Simulation summary

isolated slab with 8 metal-atom layers built from bulk ferroelectric Pca21 ZrO2 in the (110) orientation, polar direction c, 3 O → 2 N exchanges at a density of 1 per 37 Å² on each side
functional: r²SCAN+rVV10
remark: not checked against measurements; the k-mesh can miss a band edge
electron affinity E_vac − E_C (avg. of both sides): 1.34 eV
calculated band-gap energy (counting any surface states): 3.87 eV

free-standing HfO2 slab (parent phase: tetragonal P42/nmc, orientation: (001), cation layers: 2), planes indexed using lattice constants 3.6, 3.6, 5.2 Å, after adsorption of 2 H2O on each face of the 25 Å² cell
functional: HSE06 on r²SCAN+rVV10 geometries
remark: not checked against measurements; it may have no barrier to the lower form; sensitive to the arrangement of H; only metastable; the k-mesh can miss a band edge
χ (from bulk CBM, face with higher E_vac): 0.34 eV
electron affinity measured from the bulk E_C to the lower of the two surface vacuum levels: -0.17 eV

a free-standing (101) film of 8 cation layers cut from polar orthorhombic (Pca21) Hf0.5Zr0.5O2, polar axis c, Hf and Zr in alternate planes, with 3 × (O added as a peroxide) on each face per 37 Å² cell
functional: r²SCAN+rVV10
remark: not checked against measurements; the k-mesh can miss a band edge
electron affinity (EA) based on the bulk conduction band edge, on the face with positive polarisation charge: 2.69 eV
depth of the bulk conduction band minimum below the vacuum level of the negative polar face: 4.60 eV